Calculated properties

r²SCAN gives Hf$_{3}$Ti$_{5}$Al [P-62c] a density of 7.81 g/cm³, a formation energy with respect to competing phases of 55 meV/atom, a cohesive energy of the solid of 5.20 eV/atom and a total density of states (TDOS) at E$_{F}$ of 0.50 per eV per atom.

r²SCAN gives TaRu$_{3}$ [P-6m2] a density of 13.68 g/cm³, a formation energy with respect to competing phases of 310 meV/atom and a total density of states (TDOS) at E$_{F}$ of 0.99 per eV per atom.

r2SCAN+rVV10 predicts that Cs2CaHgF6 [Fm-3m] has a density of 5.57 g/cm³, a formation energy with respect to competing phases of 2 meV/atom and a cohesive energy of the solid of 4.00 eV/atom.

r²SCAN gives PrAlO$_{3}$ [I4/mcm] a density of 6.68 g/cm³ and a formation energy with respect to competing phases of -96 meV/atom.